As4HgMg4Zn3 in P1 | HSE06 | formation energy -0.36 eV per atom
BiBr6Li2Rb in R-3 | LDA (remark: doubtful: it includes the strain energy of another functional's geometry) | formation energy -1.52 eV per atom
Ag2Au2CsP2Rb in C2 | r²SCAN | formation energy -0.36 eV per atom
Hg3S4Zn in R3m | r²SCAN | formation energy -0.39 eV per atom
V3Si in Pm-3m | rSCAN (remark: doubtful: it includes the strain energy of another functional's geometry) | formation energy -0.36 eV per atom [experiment: V3Si (cubic, Pm-3n): formation enthalpy -150.7 kJ/mol]
AuCoPdSn2 in P3m1 | HSE06 | formation energy -0.06 eV per atom
C2CoY in Amm2 | PBEsol | formation energy -0.43 eV per atom
Ge5Pb in P6_3mc | r²SCAN+SOC (remark: doubtful: it includes the strain energy of another functional's geometry) | formation energy 0.16 eV per atom
Al9Nb2Ti in Fmmm | PET-MAD-S 1.6 (machine-learned potential) | formation energy -0.46 eV per atom
Li3Te2 in P4mm | PBEsol | formation energy -0.72 eV per atom
AuCuIn2Te4 in I-42m | r²SCAN+SOC | formation energy -0.32 eV per atom
KCdSbBrF5 in P1 | SG4 (remark: doubtful: it includes the strain energy of another functional's geometry) | formation energy -2.09 eV per atom
Cs2F6Pb in P-3m1 | r²SCAN+rVV10 | formation energy -2.71 eV per atom
germania (GeO2) in Pnma | PBEsol | formation energy -1.70 eV per atom [experiment: GeO2 (phase not stated): formation enthalpy -131.7 kcal/mol (298 K)]
GaInMo2O6 in Pm | HSE06 | formation energy -1.52 eV per atom
CrTa7 in Cmmm | SevenNet-0 (machine-learned potential) | formation energy 0.01 eV per atom